First-principles data

Calculations on the band of the antisymmetric deformation of CH3 bonded to C (2 modes per cell) at the reacting site after the step O-H* + SiMe3(OEt) → O-SiMe2(OEt)* + CH4 on amorphous SiO2 slab bearing 4.1 OH per square nanometer of surface (lateral cell size 1.5 nm²) with rev-vdW-DF2 (remark: not checked against measurements; one small patch, and a learned potential made the glass; the product may have lower forms) yield an IR band intensity per simulation cell (electric field along the surface normal) of 1.4 km/mol. Calculations on the band of the rock of CH3 bonded to C (mixed with the twist of CH2 bonded to C and Zn; the highest in wavenumber of 4 such; one mode per cell) at the reacting site after the step ZnEt2 → ZnEt* + Et* on pristine Ru(0001) (lateral cell size 1.0 nm²) with r²SCAN+rVV10 (remark: not checked against measurements; the product may have lower forms) yield an IR band intensity per simulation cell (electric field along the surface normal) of 0.0 km/mol. Calculations on the band of the bend of OH bonded to Ga and Hf (mixed with the rock of CH3 bonded to C; the higher in wavenumber of 2 such; one mode per cell) at the reacting site after the step O-H* + GaEt3 → O-GaEt2* + C2H6 on hydroxylated m-HfO2(-111) with 2.3 terminal and 2.3 bridging OH groups per nm² (lateral cell size 1.3 nm²) with r²SCAN+rVV10 (remark: not checked against measurements; the product may have lower forms) yield an IR band intensity per simulation cell (electric field along the surface normal) of 19 km/mol. With r²SCAN+rVV10, we obtain for the band of the twist of NH2 bonded to Hf and Si (mixed with the wag of NH2 bonded to Hf and Si; rock of CH3 bonded to N; one mode per cell) at the reacting site after the step N-H* + Hf(NMe2)4 → N-Hf(NMe2)3* + HNMe2 on β-phase Si3N4 (10-10) surface with areal densities of 4.5 NH2/nm² and 4.5 NH/nm² (lateral cell size 1.3 nm²) (remark: not checked against measurements; the product may have lower forms) an IR band intensity per simulation cell (electric field along the surface normal) of 17 km/mol. Calculations on the band of the antisymmetric Cu-O stretch of O bonded to three Cu (2 modes per cell) at the reacting site after the step MoO2Cl2 → MoOCl2* + O* on pristine Cu(111) (lateral cell size 0.9 nm²) with r²SCAN+rVV10 (remark: not checked against measurements; the product may have lower forms) yield an IR band intensity per simulation cell (electric field along the surface normal) of 0.0 km/mol. Calculations on the band of the bend of OH bonded to three La (mixed with the bend of OH bonded to Hf and two La; the 3rd highest in wavenumber of 3 such; 6 modes per cell) at the reacting site after the step O-H* + HfCl4 → O-HfCl3* + HCl on hydroxylated hexagonal La2O3(0001), with 10.0 OH per nm² (1.2 nm² cell) with DFT-PBEsol (remark: not checked against measurements; one of several forms of this termination; the product may have lower forms; less sure, as it couples to atoms that were held; rough, from few k-points) yield a per-cell infrared absorption intensity summed over x and y in the surface plane of 860 km/mol. With DFT-PBEsol, we obtain for the band of the bend of OH bonded to two Al (the 2nd highest in wavenumber of 3 such; one mode per cell) at the reacting site after the step O-H* + (O)2HfCl2* → (O)3HfCl* + HCl (earlier: HfCl4 binds at O-H and loses Cl as HCl, then the grafted group loses Cl as HCl to another O-H) on surface-hydroxylated α-Al2O3(0001) with bridge-bonded OH at an areal density of 15.3 nm⁻² (lateral cell size 1.4 nm²) (remark: not checked against measurements; the product may have lower forms; rough, from few k-points) a per-cell infrared absorption intensity summed over x and y in the surface plane of 100 km/mol. Calculations on the band of the bend of OH bonded to Hf and In (the higher in wavenumber of 2 such; one mode per cell) at the reacting site before the step O-HfCl3* + H2O → O-HfCl2(OH)* + HCl (earlier: HfCl4 binds at O-H and loses Cl as HCl) on amorphous InGaZnO4 with 6.9 OH per nm² (1.2 nm² cell) with DFT-PBEsol (remark: not checked against measurements; one small patch, and a learned potential made the glass; other bonds also changed, which the equation doesn't show; rough, from few k-points) yield a per-cell infrared absorption intensity summed over x and y in the surface plane of 100 km/mol. Calculations on the band of the C-H stretch of CH3 bonded to N (the lower in wavenumber of 2 such; one mode per cell) at the reacting site after the step SiMe3(NMe2) → SiMe3* + NMe2* on p(2×2) buckled-dimer reconstruction of clean Ge(100) (lateral cell size 1.3 nm²) with rev-vdW-DF2 (remark: not checked against measurements; the product may have lower forms) yield an IR band intensity per simulation cell (electric field along the surface normal) of 0.0 km/mol. Calculations on the band of the rock of CH3 bonded to Si (the 3rd highest in wavenumber of 3 such; one mode per cell) at the reacting site after the step Si-H* + SiMe3(NMe2) → Si-SiMe3* + HNMe2 on H:Si0.5Ge0.5(100)-2×1 with both atoms of every dimer singly H-terminated (lateral cell size 1.2 nm²) with DFT-PBEsol (remark: not checked against measurements; one random arrangement of the alloy; the product may have lower forms) yield an IR band intensity per simulation cell (electric field along the surface normal) of 0.1 km/mol. With rev-vdW-DF2, we obtain for the band of the symmetric Mo-C stretch of CH2 bonded to C and three Mo (mixed with the skeletal bend at CH2 bonded to C and three Mo; skeletal bend at Mo bonded to C and 10 Mo; one mode per cell) at the reacting site after the step ZnEt2 → ZnEt* + Et* on bare Mo(110) (1.1 nm² cell) (remark: not checked against measurements; the product may have lower forms) an IR band intensity per simulation cell (electric field along the surface normal) of 0.0 km/mol. Calculations on the band of the bend of H bonded to Si and Sn (the lower in wavenumber of 2 such; one mode per cell) at the reacting site after the step SnH4(g) → SnH3* + H* (at neighbouring atoms of two dimers in one row (bare Si and bare Ge)) on adsorbate-free Si(001)-(2x1) (lateral cell size 2.4 nm²) with DFT-PBEsol (remark: not checked against measurements; the product may have lower forms; less sure, as it couples to atoms that were held) yield an IR band intensity per simulation cell (electric field along the surface normal) of 2.2 km/mol. Calculations on the band of the Ir-C stretch of CH2 bonded to C and Ir (2 modes per cell) at the reacting site after the step ZnEt* → Zn* + Et* (earlier: ZnEt2 dissociates at its bond to Et) on pristine Ir(111) (lateral cell size 1.0 nm²) with DFT-PBEsol (remark: not checked against measurements; the product may have lower forms) yield an IR band intensity per simulation cell (electric field along the surface normal) of 0.1 km/mol. With DFT-PBEsol, we obtain for the band of the bend of CH bonded to two C (mixed with the C-C stretch of CH bonded to two C; bend of CH bonded to two C and Ru; the highest in wavenumber of 6 such; one mode per cell) at the reacting site after the step RuCp2 → Ru(C5H5)* + C5H5* on pristine Al(111) (lateral cell size 1.1 nm²) (remark: not checked against measurements; the product may have lower forms) an IR band intensity per simulation cell (electric field along the surface normal) of 0.0 km/mol.